Simulation summary

Task: estimate the DFT-r2SCAN result for PtCoSe4 [P2/m, #10].
Answer: DOS within ~0.4 eV of EF 0.349 states/eV per atom